We ran HSE06 on tetragonal LaLiS2 [No. 119] and found that its calculated minimum direct band gap is 1.91 eV and its ρ_calc is 3.97 g/cm3. When hexagonal ZrHf2Ba3O9 [No. 194] is calculated with HSE06, the calculated minimum direct band gap is 4.94 eV, the calculated E_g (with SOC) is 4.93 eV, the ρ_calc is 7.30 g/cm3 and the E_compound − E_competing phases is 62 meV/atom. When rhombohedral Ba4LiB3N6 [No. 160] is calculated with HSE06, the calculated minimum direct band gap is 3.80 eV. We ran HSE06 on monoclinic K2P4O11 [No. 5] and found that its calculated minimum direct band gap is 7.05 eV. We ran r2SCANh on trigonal La2H4Te [No. 164] and found that its calculated minimum direct band gap is 1.90 eV and its ρ_calc is 5.87 g/cm3. We ran HSE06 on CrTiO3 [R3c] and found that its calculated minimum direct band gap is 2.00 eV and its ρ_calc is 4.88 g/cm3. We ran r²SCAN on Ra3Ac2O6 [P-3m1] and found that its calculated minimum direct band gap is 2.71 eV. When monoclinic Lu3LaO6 [No. 11] is calculated with HSE06, the calculated minimum direct band gap is 4.07 eV. We ran HSE06 on monoclinic NaPF6 [No. 14] and found that its calculated minimum direct band gap is 10.09 eV. We ran r2SCAN+rVV10 on YAlCl6 [P312] and found that its calculated minimum direct band gap is 4.86 eV. When triclinic PH2F3 [No. 1] is calculated with HSE06, the calculated minimum direct band gap is 8.39 eV. When GaPSO7 [R3] is calculated with r2SCAN0, the calculated minimum direct band gap is 8.68 eV, the ρ_calc is 3.20 g/cm3 and the E_compound − E_competing phases is 52 meV/atom.